DFT results

crystal, space group, case, functional, bulk elastic modulus [GPa]
Zr3Al, Pm-3n, -, PET-OMAD-S (machine-learned potential), 93
Al4ZnMgO8, Cm, -, SevenNet-l3i5 (machine-learned potential), 185
Pt4GeSi3, Cmc21, -, PET-OMAD-S (machine-learned potential), 180
In8P3As5, Pm, Pm order with 46% unlike pairs, SevenNet-0 (machine-learned potential), 47